Simulation summary

## HfIr2TiY (space group F222, no. 22)
r2SCAN results
density: 11.36 g/cm³
mean distance to the nearest neighbour: 2.724 Å
mean distance from Ti to its 4 nearest neighbours: 2.609 Å
mean distance from Hf to its 4 nearest neighbours: 2.609 Å

## Li3Ti3Ir3Sn2Si (space group Imm2)
mBEEF results
remark: doubtful
mean electron effective mass: 0.97 m_e

## BrHHg (space group P1, no. 1)
r2SCAN results
mean electronic relative permittivity: 3.655
long-wavelength refractive index (mean over directions): 1.912

## N2VW (space group Pmm2, no. 25)
PBEsol results
bulk modulus: 380 GPa

## Al9Ta2W (space group Fmmm, no. 69)
optB88-vdW results
density of states within about 0.4 eV of the Fermi level: 0.339 states/eV per atom

## GaIn3O12Sc4 (space group P-1, no. 2)
r2SCAN results
remark: doubtful
hole mass (harmonic mean over directions): 1.886 m_e

## CrPd3 (space group Pm-3m, no. 221), on the lattice of CrRh3
LDA results
net magnetic moment: 0.59 μB/atom

## Al6Co4MoW (space group I4/mmm, no. 139)
HSE06 results
remark: doubtful
volume: 12.7 Å³/atom